crystal, space group, theory, remark, result
K2NiF6, #225, r²SCAN, -, mass of F2 liberated in step 1 per unit mass of starting material 15.1 %
double perovskite Sm2CoMnO6, -, r2SCAN+U, 4f levels left out, theoretical band-gap energy 1.75 eV